Simulation summary

We ran DFT (PBEsol) on Sn4Ge3Si3 (space group R3m) (+3.6% shear strain between [11-20] and [0001]) and found that its density of states within about 0.2 eV of the Fermi energy is 0.125 states/eV per atom, its E_strained − E_unstrained is 2.810 meV per atom and its shear stress τ is 0.947 GPa.